DFT results

Cu2Na2SeTe (P4mm) by DFT (PBEsol) => formation energy per atom -0.5 eV atom⁻¹